DFT results

## OSG (SiCOH) with one methyl group per Si atom (modeled as Si22C22O33H66), one HCl molecule, lowest-energy interstitial site of one cell, centre 2.17 Å from the nearest pristine host atom, shortest contact with the host H···O 1.88 Å, static configuration
r²SCAN+rVV10 results
remark: the glass is a bond-switching model
highest harmonic frequency of the guest (host atoms fixed): 2600 cm-1
2nd highest harmonic eigenfrequency of the guest with the glass immobilised: 570 cm-1
3rd largest harmonic wavenumber of the guest species with the host immobilized: 440 cm-1
rigid-host harmonic frequency ω of guest mode 4 (in descending order of frequency): 110 cm-1
rigid-host harmonic frequency ω of guest mode 5 (in descending order of frequency): 80 cm-1
rigid-host harmonic frequency ω of guest mode 6 (in descending order of frequency): 50 cm-1

## In-Ga-Zn oxide (amorphous, 2:1:2 metal atomic ratio), In atom (neighbours O at 2.03, 2.04, 2.10, 2.22 and 2.53 Å; nearest metal Zn at 3.04 Å; 2.27 Å from the defect) at an O vacancy (charge +2; the missing O was bonded to 2 In and 2 Zn; nearest metals Zn at 1.8 Å, In at 2.3 Å, Zn at 2.9 Å, In at 2.9 Å and Zn at 3.2 Å)
LAK on r²SCAN geometries results
remark: such values missed their lab check, which had only other elements; a learned potential made the glass
quadrupole coupling constant C_Q of ¹¹⁵In: -374 MHz
η (EFG): 0.54

## 180° wall between polar domains on the (11-20) plane of wurtzite GaN, armchair inversion domain wall, biaxial strain of -3% normal to the polar axis
HSE06 on r²SCAN+rVV10 geometries results
remark: not checked against measurements; small changes of the gap are unreliable
theoretical band gap (of a single domain, on the supercell's k-mesh): 3.3 eV
theoretical band gap (with the walls, on the supercell's k-mesh): 3.4 eV
upward shift of the valence band top from its single-domain position: -0.03 eV
Ec − Ec(single domain): 0.08 eV

## reaction SiH2Cl2* → SiH2Cl* + Cl* on Si-terminated ZrSi2(021) (axes c < a < b)
RPBE//rev-vdW-DF2 results
remark: not checked against measurements
energy change of the surface reaction, each species adsorbed on its own: -1.26 eV

## Ru(CH2CHCH) adsorbed on Ru(0001)
rev-vdW-DF2 results
q_Bader(ads): -0.41 e
work function change upon adsorption at one adsorbate per 1.02 nm²: -0.73 eV
upper end of the adsorbate's harmonic vibrational spectrum: 3018 cm-1

## tetragonal polymorph of ZrO2 (P42/nmc), film constrained in plane to the (111) net of the polar phase, biaxially strained by +2%, in its own energetically favored orientation
r2SCAN meta-GGA results
remark: the same calculation in r2SCAN+rVV10 missed its lab check; functionals disagree widely
εr^S (static, mean): 136.2
static permittivity normal to the film at fixed strain, with its fourfold axis at about 55° to the film's normal: 33.8
ε_min^S (static, smallest principal value): 17.3
intermediate principal static κ at fixed strain: 44.4
highest principal component of the static clamped-strain permittivity: 346.9

## β-gallia (C2/m, No. 12), Cl(O) defect, O site, CN = 3, incl. 2 Ga_oct, q = +1, N_def = 1×10^20 cm^-3, free-carrier scattering omitted
PBEsol (partly with r²SCAN force constants) + T-matrix and Boltzmann transport results
remark: the same calculation in r2SCAN missed its lab check on dopants that give free carriers; the defect's scattering is probably a little low
mode-averaged phonon-defect scattering rate at 1.5 THz with only the interatomic force constants (IFCs) perturbed: 1.1 ns⁻¹
mode-averaged phonon-defect scattering rate at 2 THz with only the interatomic force constants (IFCs) perturbed: 5.6 ns⁻¹
mode-averaged phonon-defect scattering rate at 3 THz with only the interatomic force constants (IFCs) perturbed: 49 ns⁻¹
mode-averaged phonon-defect scattering rate at 4 THz with only the interatomic force constants (IFCs) perturbed: 55 ns⁻¹
mode-averaged phonon-defect scattering rate at 6 THz with only the interatomic force constants (IFCs) perturbed: 65 ns⁻¹

## hydroxylated monoclinic HfO2(-111), with 2.3 terminal OH and 2.3 bridging OH per nm², band of the rock of CH3 bonded to Si (mixed with the antisymmetric Si-C stretch of CH3 bonded to Si; the 3rd highest in wavenumber of 3 such; 3 modes per cell) at the reacting site after the step O-H* + SiMe3Cl → O-SiMe3* + HCl, 1.3 nm² cell
r²SCAN+rVV10 results
remark: not checked against measurements; the product may have lower forms
absolute IR intensity A per cell (E-field perpendicular to the surface): 0.4 km/mol

## an isolated pair of neutral Be and Cl atoms, lowest electronic state found, relative to the separate atoms
scalar-relativistic ωB97M-V results
remark: not checked against measurements
interaction energy at a separation of 0.7 Å: 84.31 eV
interaction energy at a separation of 0.8 Å: 56.39 eV
interaction energy at a separation of 0.9 Å: 36.59 eV
interaction energy at a separation of 1 Å: 22.26 eV
interaction energy at a separation of 1.1 Å: 12.35 eV
interaction energy at a separation of 1.2 Å: 5.774 eV

## zinc-blende Si0.5Ge0.5, nearest-neighbor H(i)–O(i) pair, an ordered alloy, charge 0, spin 1/2, about Cs symmetry, nucleus: O with 1 Si at 1.63 Å and 1 Ge at 1.85 Å, part of the defect, 2.6 Å from the atom with the most spin
r²SCAN on HSE06 geometries results
remark: this charge is never the stable one; the sign means little, as η is near 1
e²qQ/h for ¹⁷O: -4.80 MHz

## CH3CH(C)NCHCNC* → CH3CH(C)NCHC* + CN* on Ni(111)
harmonic transition-state theory on rev-vdW-DF2 results
remark: this method missed its lab check on barriers
log10 of the forward rate constant in s⁻¹ at 200 °C: 6.8
log10 of the forward rate constant in s⁻¹ at 300 °C: 8.0
log10 of the forward rate constant in s⁻¹ at 400 °C: 8.8
log10 kb (s⁻¹ per site, unit coverages) at 300 °C: 4.8

## RuCp2 adsorbed on fluorinated wurtzite ZnO(10-10), with 11.9 F per nm², molecularly adsorbed at 0.75 per nm²
ωB97M-V//r²SCAN+rVV10 results
remark: not checked against measurements; the surface is metastable, as it has a lower form; a bond of the surface opens
E_ads (negative for stable adsorption): -1.26 eV

## one H atom captured by and sitting in an O vacancy of amorphous InGaZnO4, defect charge +1, H bridging two Zn at 1.65 and 1.71 Å, H to nearest O 2.92 Å
r2SCAN meta-GGA results
remark: a learned potential made the glass; this method's wavenumbers just missed their lab check
largest harmonic wavenumber of the hydrogen vibrations: 1361 cm-1
Bader charge on H: -0.40 e

## SiC (silicon carbide) (P63mc, No. 186), 4H polytype, [2-1-10] uniaxial compression, all other stress components zero
r2SCAN meta-GGA results
lateral strain normal to both the load axis and [0001] at 0.8% axial compression: 0.2 %
lateral strain normal to both the load axis and [0001] at 2% axial compression: 0.4 %
lateral strain normal to both the load axis and [0001] at 4% axial compression: 0.8 %
lateral strain normal to both the load axis and [0001] at 6% axial compression: 1.2 %
lateral strain normal to both the load axis and [0001] at 8% axial compression: 1.6 %
lateral strain normal to both the load axis and [0001] at 10% axial compression: 1.8 %

## gas-phase dissociative electron attachment e⁻ + Fe(chd)(CO)2 → Fe(CO)2⁻ + chd, chd: 1,3-cyclohexadiene
B2GP-PLYP-D3(BJ)//ωB97X-D3(BJ) results
remark: not checked against measurements; the double hybrid and the other functionals disagree; a ground state's spin is unsure
0 K thermochemical limit for the reaction: 2.35 eV

## the asymmetric 48.6° grain boundary (2 -5 0)/(-14 -1 8) (Σ87) in fcc Rh
GGA-PBEsol results
remark: not checked against measurements
specific grain boundary energy: 1.87 J/m2

## CH3CH2CH adsorbed on Ru/Si-terminated CsCl-type RuSi(110)
rev-vdW-DF2 results
shortest C–Si bond length between adsorbate and surface: 1.87 Å
shortest C–Ru bond length between adsorbate and surface: 2.16 Å
shortest H–Ru bond length between adsorbate and surface: 1.85 Å
longest carbon-hydrogen bond length in the adsorbate: 1.19 Å
C-C bond length of the adsorbed species: 1.53 Å

## Lu vacancy on Al/Lu-terminated C15 Al2Lu(110), ideal surface with the energetically preferred termination
RPBE results
remark: not checked against measurements; this ideal face wouldn't be stable in equilibrium
E_f,eff (300 °C, stoichiometric bulk reference): 0.42 eV

## breaking of the In-N bond in a cluster model of InN, In(OH)2(H2O)-NH2, on reaction with HCl in the aqueous phase, via initial addition of the incoming ligand to the metal, 1 M etchant as a preformed complex, 3 added explicit waters
LC-ωPBE-D3(BJ)/SMD//B3LYP-D4 results
remark: this method missed its lab check; the change with temperature is unreliable; the metal has fewer neighbors than in many solids, so may react far more easily than its film; the metal may hold too few waters; ωB97M-V's barriers on metals are below measured ones
lg(k/s⁻¹) per bond from Eyring theory at 80 °C and c(preassociated etchant) = 1 mol/L: 5.7

## bare Cu(111) surface, reaction HfCl4 → HfCl3* + Cl* at a full inhibitor layer of hexafluoroacetylacetone (enol) (bound by Hhfac → C5HO2F6* + ½ H2; 2.7 per nm²), A = 1.48 nm² per cell
r²SCAN+rVV10 results
remark: the inhibitors move aside, over an unknown barrier
Bader charge of the reacting Cu atom at the transition state: 0.14 e
Bader charge of the reacting Hf atom at the transition state: 2.54 e
Bader charge of the reacting Cl atom at the transition state: -0.62 e

## In-Ga-Zn oxide (amorphous, 1:3:2 metal atomic ratio), O atom (bonded to 1 In, 1 Ga and 1 Zn; 3.69 Å from the defect) at interstitial H (charge -1; as a hydroxyl; nearest metals Zn at 2.2 Å, Ga at 2.5 Å, Ga at 2.7 Å, In at 2.8 Å and Ga at 3.0 Å)
LAK on r²SCAN geometries results
remark: such values missed their lab check; a learned potential made the glass; it may ionize in a larger cell; metals trap two of the electrons, and in HSE06 such forms are almost never as stable as charge +1; includes a lasting rearrangement of the glass
NQCC C_Q for ¹⁷O: 2.31 MHz

## In-Ga-Zn oxide (amorphous, 3:1:2 metal atomic ratio), Zn atom (bonded to 5 O; to 4 O without the defect; 2.20 Å from the defect) at interstitial H (charge -1; as a hydroxyl; nearest metals Zn at 2.2 Å, In at 2.5 Å, In at 2.7 Å, Ga at 3.3 Å and Ga at 3.3 Å)
HSE06 on r²SCAN geometries results
remark: such values missed their lab check; a learned potential made the glass; the structure isn't a minimum in HSE06; it may ionize in a larger cell; metals trap two of the electrons, and in HSE06 such forms are almost never as stable as charge +1; includes a lasting rearrangement of the glass
C_Q(⁶⁷Zn): 15.9 MHz

## NiSi (nickel monosilicide) (Pnma, No. 62), suspended (001)-oriented film, 3.06 nm in thickness,, atomic layers: 44, termination: Si on Ni (both faces), unrelaxed first interlayer spacing: 0.59 Å, temperature: 300 K, current direction: [010]
PBEsol on rescaled r²SCAN geometries results
remark: not checked against measurements; a slightly lower magnetic state may exist
ballistic-limit G/W (chemical potential shift Δμ = -0.2 eV): 19.0 G₀/nm
ballistic-limit G/W (chemical potential shift Δμ = -0.1 eV): 20.1 G₀/nm
ballistic-limit G/W (chemical potential shift Δμ = +0.1 eV): 20.5 G₀/nm
ballistic-limit G/W (chemical potential shift Δμ = +0.2 eV): 20.7 G₀/nm

## reaction Mo((CH3)3CN)* → Mo* + (CH3)3CN* on Si-terminated hexagonal MoSi2(10-11)
harmonic transition-state theory on rev-vdW-DF2 results
remark: this method missed its lab check on barriers; the saddle has no imaginary mode on a rigid slab; the barrier may be too low, as DFT didn't follow the whole path
log10 of the forward rate constant in s⁻¹ at 200 °C: 0.4
log10 of the forward rate constant in s⁻¹ at 300 °C: 2.5
log10 of the forward rate constant in s⁻¹ at 400 °C: 4.0
log10 kb (s⁻¹ per site, unit coverages) at 300 °C: 7.0